First-principles data

compound, space group, case, method, remark, result
8H-SiC, -, biaxially strained by +1.6% in the (0001) plane, GGA-PBE, doubtful, strain energy 8.552 meV per atom
ScZn2Te3Cl, P-6m2, -, PET-MAD-S 1.6 (machine-learned potential), -, cell volume per atom 24.2 Å³/atom